Calculated properties

| Crystal | Functional | Remark | Result |
|---|---|---|---|
| MgAl2S4 on MoSTe | r2SCAN+rVV10 with HSE06 band edges | this method failed a lab check: barrier for holes | valence band discontinuity ΔEv (positive if higher in MoSTe) 1.21 eV |
| 1L-GaS/1L-InSe | r2SCAN+rVV10 with HSE06 band edges | this method failed a lab check: barrier for holes | valence band discontinuity ΔEv (positive if higher in InSe) 0.383 eV |
| 1L-LaOBr/1L-ZrS3 | r2SCAN+rVV10 with HSE06 band edges | this method failed a lab check: barrier for holes | valence band discontinuity ΔEv (positive if higher in ZrS3) 1.28 eV |
| 1L-MgI2/1L-ZrSe2 | r2SCAN+rVV10 with HSE06 band edges | this method failed a lab check: barrier for holes | valence band discontinuity ΔEv (positive if higher in ZrSe2) 0.774 eV |
| 1L-PdSe2/1L-WSSe | r2SCAN+rVV10 with HSE06 band edges | this method failed a lab check: barrier for holes | valence band discontinuity ΔEv (positive if higher in WSSe) 0.706 eV |
| 1L-Cu2WS4/1L-WSe2 | r2SCAN+rVV10 with HSE06 band edges | this method failed a lab check: barrier for holes | valence band discontinuity ΔEv (positive if higher in WSe2) 1.08 eV |
| 1L-MgCl2/1L-PtTe2 | r2SCAN+rVV10 with HSE06 band edges | this method failed a lab check: barrier for holes | valence band discontinuity ΔEv (positive if higher in PtTe2) 4.70 eV |
| 1L-SbI3/1L-MoTe2 | r2SCAN+rVV10 with HSE06 band edges | this method failed a lab check: barrier for holes | valence band discontinuity ΔEv (positive if higher in MoTe2) 1.36 eV |
| 1L-In2Se3-oct/1L-arsenene | r2SCAN+rVV10 with HSE06 band edges | this method failed a lab check: barrier for holes | valence band discontinuity ΔEv (positive if higher in arsenene) 1.00 eV |
| 1L-WSi2N4/1L-CdI2 | r2SCAN+rVV10 with HSE06 band edges | this method failed a lab check: barrier for holes | valence band discontinuity ΔEv (positive if higher in CdI2) -0.965 eV |
| 1L-CH/1L-PtS2 | r2SCAN+rVV10 with HSE06 band edges | this method failed a lab check: barrier for holes | valence band discontinuity ΔEv (positive if higher in PtS2) -1.48 eV |
| WTe2 on MoSi2N4 | r2SCAN+rVV10 with HSE06 band edges | this method failed a lab check: barrier for holes | valence band discontinuity ΔEv (positive if higher in MoSi2N4) -1.31 eV |
| BiOI on SnS | r2SCAN+rVV10 with HSE06 band edges | this method failed a lab check: barrier for holes | valence band discontinuity ΔEv (positive if higher in SnS) 1.70 eV |
| 1L-MoSe2/1L-PbI2 | r2SCAN+rVV10 with HSE06 band edges | this method failed a lab check: barrier for holes | valence band discontinuity ΔEv (positive if higher in PbI2) -1.18 eV |
| 1L-MoSSe/1L-phosphorene | r2SCAN+rVV10 with HSE06 band edges | this method failed a lab check: barrier for holes | valence band discontinuity ΔEv (positive if higher in phosphorene) 0.206 eV |
| 1L-MoSe2/1L-In2Se3-oct | r2SCAN+rVV10 with HSE06 band edges | this method failed a lab check: barrier for holes | valence band discontinuity ΔEv (positive if higher in In2Se3-oct) -1.12 eV |